Computed values

Task: estimate the PBE0-D3(BJ) result for the gas-phase reaction CH2F2 → CHF + HF (remark: not checked against measurements).
Answer: enthalpy change for the reaction at 298 K 345.9 kJ/mol and reaction entropy change, ΔS_r, at 298 K and 1 bar 150 J/(mol K)

Task: estimate the HSE06 ΔSCF on r²SCAN geometries result for substitutional Sn on the Zr site in m-ZrO2 (charge -2, atom: Sn with 7 O at 2.14 to 2.60 Å, part of the defect) (remark: such values missed their lab check, which had only other elements).
Answer: ΔE_B(Sn 3d) relative to Sn_Zr (q = 0) -2.34 eV

Q: What does r²SCAN ΔSCF on r²SCAN+rVV10 geometries give for a C atom (bonded to 3 H and Pt) of intact adsorbed Pt(MeCp)Me3 on clean RuAl(110) slab (coverage 1.00 per nm²) (remark: its lab check passed, but had no case like this; partly dissociated, with a bond stretched by over 18%; at best metastable, as a reacted form is lower)?
A: The binding energy of the C 1s photoemission line (zero at the Fermi level, calibrated using one measured line) is 283.46 eV.

Q: What does r²SCAN+rVV10 give for a shorted capacitor of wurtzite Al0.67Sc0.33N (0001) between Au(111) electrodes (8 cation planes thick, ordered alloy with zigzag chains of the rarer cation, fcc Au strained to fit the film, abrupt single-domain model) (remark: not checked against measurements)?
A: The minimum principal strain of the electrode matched to the film (tensile positive) is -3.1 % and the major principal strain imposed on the electrode to fit the film (positive in tension) is -2.6 %.

Task: estimate the r²SCAN+rVV10 result for the reaction Si2H6(g) → Si2H5* + H* (dissociative adsorption) at the two atoms of one dimer (bare Ge and bare Ge) on otherwise H-saturated Si(001)(2×1) (2.36 nm² cell) (remark: this method missed its lab check on barriers).
Answer: forward reaction barrier from the adsorbed state 0.40 eV, apparent barrier referenced to separated reactants -0.03 eV, reverse activation barrier E_a(rev) 1.87 eV and maximum uphill energy along the reaction pathway, from any state to any later one 0.40 eV

Q: What does binary-encounter-Bethe (BEB) theory on Hartree-Fock orbitals with an ωB97M-V threshold give for gaseous CrO2Br (name: bromodioxochromium) (remark: not checked against measurements; its ionization threshold is unsure; Hartree-Fock's electronic state may differ from DFT's)?
A: The peak electron-impact TICS is 8.69 Å² and the electron kinetic energy at the ionisation cross-section peak (E_peak) is 83 eV.

Task: estimate the optB88-vdW//rev-vdW-DF2 result for BH/Ru(10-11) (0.93 nm² cell).
Answer: E_f per adsorbate at 17.3 nm⁻² (average, referenced to BH3(g) and H2(g)) -1.74 eV, E_f per adsorbate at 22.7 nm⁻² (average, referenced to BH3(g) and H2(g)) -1.47 eV and E_f per adsorbate at 23.8 nm⁻² (average, referenced to BH3(g) and H2(g)) -1.41 eV

Q: What does scalar-relativistic r²SCAN give for a single gas-phase pair of neutral Ne and Te atoms (lowest electronic state found)?
A: The highest occupied molecular orbital (HOMO) energy at r = 0.2 Å is -2.08 eV, the highest occupied molecular orbital (HOMO) energy at r = 0.25 Å is -2.88 eV, the highest occupied molecular orbital (HOMO) energy at r = 0.3 Å is -2.21 eV, the highest occupied molecular orbital (HOMO) energy at r = 0.35 Å is -5.08 eV, the highest occupied molecular orbital (HOMO) energy at r = 0.4 Å is -5.31 eV and the highest occupied molecular orbital (HOMO) energy at r = 0.45 Å is -4.91 eV.

Task: estimate the rev-vdW-DF2 result for A15 Mo3Si [Pm-3n, No. 223].
Answer: enthalpy of formation -0.30 eV atom⁻¹
In experiments on Mo3Si (Pm-3n), the formation enthalpy is -125.2 kJ/mol (single crystal, 298 K).

Task: estimate the rev-vdW-DF2 result for RhCl(PF3)2 adsorbed on Rh(111) precovered with 12.7 H per nm² (1.57 nm² cell) (remark: this method missed its lab check on clean surfaces).
Answer: energy of adsorption (negative = exothermic) -2.94 eV

Q: What does r²SCAN-D4//PBE0-D3(BJ) give for the gas-phase reaction Zr(CF3)Cl3 → ZrCl3 + CF3 (remark: not checked against measurements)?
A: The BDE_298 is 255.5 kJ/mol.

Q: What does detailed balance with unit sticking on optB88-vdW//rev-vdW-DF2 give for C2H4 on the N/Ti-terminated (100) surface of TiN (remark: the same calculation in rev-vdW-DF2 missed its lab check on binding energies)?
A: The log10(k_d/s⁻¹) for desorption at 200 °C is 10.6, the log10(k_d/s⁻¹) for desorption at 300 °C is 11.4 and the log10(k_d/s⁻¹) for desorption at 400 °C is 11.8.

Task: estimate the r²SCAN on r²SCAN+rVV10 geometries result for an unsupported (110) nanosheet comprising 8 cationic layers of m-HfO2 (P21/c) (with 4 H2O taken up on each face per 38 Å² cell) (remark: the same calculation in r2SCAN+rVV10 missed its lab check).
Answer: surface energy γ (mean of both faces, relative to the crystal and free H2O at 0 K) -0.65 J/m² and average adsorption energy E_ads per H2O molecule, referenced to the clean slab (negative if favourable) -1.364 eV

Task: estimate the HSE06-D3(BJ)//r²SCAN+rVV10 result for the reaction Al* + F* + HBr(g) → AlBr* + HF(g) at a top Al atom (originally bonded to 3 F and 3 O) on fluorine-passivated α-Al2O3(0001) with 10.2 fluorine atoms per nm² (in a rebuilt form of the surface, 1.37 nm² cell) (remark: not checked against measurements; the starting site has a lower form; the surface has many rebuilt forms, and lower ones may exist).
Answer: reaction energy of ligand uptake 0.06 eV

Q: What does transition-state theory on optB88-vdW//r²SCAN+rVV10 give for the reaction O-H* + MoCl5 → O-MoCl4* + HCl at a full inhibitor layer of aniline (bound by aniline + OH* → C6H6N* + H2O; 2.7 per nm²), less one molecule per cell, on OH-terminated amorphous TiO2 (4.1 OH nm⁻²) (1.46 nm² cell, gas at 10 Pa) (remark: not checked against measurements; from a constrained structure, not a true saddle; its electronic state is in doubt; one patch of a glass that a learned potential made; the products lie above the transition state; with estimated vibrations)?
A: The log10 of the site-normalized net reaction rate in s⁻¹ at 250 °C, with competing channels neglected is 4.1, the log10 of the site-normalized net reaction rate in s⁻¹ at 400 °C, with competing channels neglected is 4.1 and the log10 of the site-normalized net reaction rate in s⁻¹ at 550 °C, with competing channels neglected is 3.9.

Q: What does ωB97M-V//ωB97X-D3(BJ) give for the gas-phase dissociative ionization e⁻ + Mo(NtBu)F2 → MoF2 + NtBu⁺ (rearranged) + 2 e⁻ (remark: not checked against measurements)?
A: The minimum energy thermochemically required for the reaction at 0 K is 10.78 eV.

Task: estimate the binary-encounter-Bethe (BEB) theory on Hartree-Fock orbitals with an ωB97M-V threshold result for gaseous IrCl(CO) (name: carbonylchloroiridium) (remark: not checked against measurements; Hartree-Fock's electronic state may differ from DFT's).
Answer: ⟨σ_ion v⟩ for Maxwellian electrons at kT_e = 2 eV 2.7e-16 m³/s, ⟨σ_ion v⟩ for Maxwellian electrons at kT_e = 3 eV 2.3e-15 m³/s, ⟨σ_ion v⟩ for Maxwellian electrons at kT_e = 5 eV 1.5e-14 m³/s and ⟨σ_ion v⟩ for Maxwellian electrons at kT_e = 10 eV 7.7e-14 m³/s

Q: What does rev-vdW-DF2//r²SCAN+rVV10 give for the removal of one surface atom as W(g) on clean W(110) (0.85 nm² cell) (remark: not checked against measurements; an upper bound)?
A: The removal energy of the most easily removed site found, with surface species providing any ligands is 10.59 eV.

Q: What does RPBE//rev-vdW-DF2 give for Ti(CH3CH(CH3)O)4 adsorbed on Al-terminated Al3Ti(110) (remark: the same calculation in rev-vdW-DF2 missed its lab check)?
A: The energy of adsorption (negative = exothermic) is -0.32 eV and the formation energy ΔE_f with respect to solid titanium and gaseous CH4, H2O and H2 is 6.44 eV.

Q: What does DFT (r2SCAN) give for a Zn atom (bonded to 5 O at 1.97 to 2.27 Å) in amorphous InGaZnO4 with a low mass density of 5.24 g cm⁻³ (defect-free, quenched sample 2) (remark: such values missed their lab check; a learned potential made the glass)?
A: The nuclear quadrupole coupling constant C_Q of ⁶⁷Zn is 34.4 MHz and the electric field gradient asymmetry parameter is 0.43.

Q: What does scalar-relativistic r²SCAN give for a single gas-phase pair of neutral Ne and Tl atoms (lowest electronic state found)?
A: The highest occupied molecular orbital (HOMO) energy at r = 0.6 Å is -4.39 eV, the highest occupied molecular orbital (HOMO) energy at r = 0.7 Å is -4.03 eV, the highest occupied molecular orbital (HOMO) energy at r = 0.8 Å is -3.63 eV, the highest occupied molecular orbital (HOMO) energy at r = 0.9 Å is -3.51 eV, the highest occupied molecular orbital (HOMO) energy at r = 1 Å is -4.16 eV and the highest occupied molecular orbital (HOMO) energy at r = 1.1 Å is -3.81 eV.

Q: What does r²SCAN+rVV10 give for the reaction Si-N + NH3 → Si-NH2 + H-N of one molecule with one Si-N bond in Hf2Si2O5N2 (amorphous) (at one 1.69 Å bond picked as typical, with the attacked Si bonded to 2 O and 2 N, and the leaving N to 3 Si at angles of 120° and 151° to the bond) (remark: this method missed its lab check on reaction energies; a learned potential made the glass; other bonds change too; the search is unsure in glasses with a metal; the attacked bond doesn't fully break)?
A: The energy of the product minus that of the free molecule plus the empty glass is 1.38 eV.

Task: estimate the PBE0-D3(BJ) on r²SCAN+rVV10 geometries result for the reaction B-C + NH3 → B-NH2 + H-C of one molecule with one B-C bond in amorphous SiBCN (hydrogen content 8 at.%, cell composition Si28B24N54C8H10) (mean over 3 typical bonds) (remark: barely checked against measurements; the glass is a bond-switching model; this glass's gap and easiest reactions may be those of defects; probably about 0.2 eV too low, to judge by coupled cluster on molecules).
Answer: relative TS energy ΔE_TS (w.r.t. the gas-phase reactant and guest-free glass) 1.75 eV

Task: estimate the PBEsol on HSE06 geometries result for a Si vacancy in sinoite (Si2N2O) (charge +1, spin 1/2, about C1 symmetry, nucleus: N with 3 Si at 1.72 Å, 2.77 Å from the atom with the most spin) (remark: the state is in doubt).
Answer: ¹⁴N isotropic hyperfine coupling constant -0.02 MHz, dipolar hyperfine coupling T of ¹⁴N (A∥ = A_iso + 2T) 1.51 MHz, ¹⁴N NQCC -1.74 MHz and spin density integrated over the atom's Voronoi cell 0.027 electrons

Q: What does r²SCAN+rVV10 give for the reaction [C2H3O2]* + CoCp2 → C5H5* + [C2H3O2]Co(C5H5) (CoCp2 = bis(cyclopentadienyl)cobalt) at a full inhibitor layer of acetic acid (bound by AcOH + OH* → C2H3O2* + H2O; 0.7 per nm²) on amorphous SiO2 with a methylated surface, used as a model of SiOCH, having 2.8 Si-CH3 and 1.4 OH per square nanometer (1.45 nm² cell) (remark: not checked against measurements; one patch of a glass that a learned potential made; the slab may have a lower form)?
A: The ΔE_rxn (separated reactants → separated products) is 1.46 eV.

Q: What does r²SCAN-D4//ωB97X-D3(BJ) give for electron-attachment-induced PF3 loss from gas-phase RhH(PF3) giving RhH⁻ (remark: not checked against measurements)?
A: The minimum energy thermochemically required for the reaction at 0 K is 1.35 eV.

Q: What does DFT (r2SCAN) give for an ordered alloy with Sn substituting for 1 of 32 Si atoms in Si [Fd-3m, No. 227] (neutral Si31Sn cell of symmetry I-43m, in tension along [111], other stresses relaxed)?
A: The length of the most stretched Si–Si bond at 12.5% tensile strain is 2.646 Å, the length of the most stretched Si–Si bond at 15% tensile strain is 2.728 Å, the length of the most stretched Si–Si bond at 17.5% tensile strain is 2.824 Å, the length of the most stretched Si–Si bond at 20% tensile strain is 2.930 Å and the length of the most stretched Si–Si bond at 22.5% tensile strain is 3.878 Å.

Q: What does rev-vdW-DF2 give for the band of the antisymmetric deformation of CH3 bonded to N (mixed with the scissor of CH2 bonded to C and N; antisymmetric deformation of CH3 bonded to C; the higher in wavenumber of 2 such; 7 modes per cell) at the reacting site after the step Hf(NEtMe)4 → Hf(NEtMe)3* + NEtMe* on bare β-Si3N4(0001) (1.5 nm² cell) (remark: such values missed their lab check in r2SCAN+rVV10; the product may have lower forms)?
A: The intensity-weighted harmonic frequency ΣI_iω_i/ΣI_i is 1456 1/cm.

Q: What does DFT (r2SCAN) give for Sn on In's site in bixbyite In2O3 [Ia-3] (charge +1, on the In site with 6 O at 2.18 Å, atom: In with 6 O at 2.12 to 2.27 Å, 3.4 Å from the defect)?
A: The ground-state q_Bader(In) is 1.93 e and the In Bader charge variation ΔQ with respect to the perfect lattice is 0.00 e.

Q: What does DFT (PBEsol) give for Cu substituting for Mo at the coincidence interface of tetragonal MoSi2(110) with Ti-terminated TiN(111) (one solute atom per 0.71 nm², matched at 4:9 surface cells, rotated by 0.1°, TiN strained by 0.9% and 0.6%) (remark: the same calculation in r2SCAN missed its lab check; an idealized interface, with no sites tried inside the TiN; the conductor would break within itself first)?
A: The free-surface minus interface segregation energy per solute atom (Rice-Wang, negative = embrittling), with the solute on the TiN fracture surface is 0.78 eV.

Q: What does r²SCAN+SOC give for Be12Nb [I4/mmm, No. 139] (r2SCAN structure)?
A: The specific Sharvin conductance, (001) plane is 0.593 ×10¹⁵ S/m², the specific Sharvin conductance, (100) plane is 0.388 ×10¹⁵ S/m², the specific Sharvin conductance, (110) plane is 0.410 ×10¹⁵ S/m², the specific Sharvin conductance, (101) plane is 0.549 ×10¹⁵ S/m² and the specific Sharvin conductance, (111) plane is 0.522 ×10¹⁵ S/m².

Task: estimate the r²SCAN+rVV10//rev-vdW-DF2 result for C2H2 on the Al/Ni-terminated (110) surface of NiAl (remark: the same calculation in rev-vdW-DF2 missed its lab check on binding energies).
Answer: G_ads (harmonic), 10 Pa, 200 °C -1.20 eV, G_ads (harmonic), 10 Pa, 300 °C -0.94 eV and G_ads (harmonic), 10 Pa, 400 °C -0.68 eV